{"formula": "tetragonal Cu₄TiTe₄", "sg": "I-42m", "xc": "BEEF-vdW", "ΔE_f [eV/atom]": -0.3}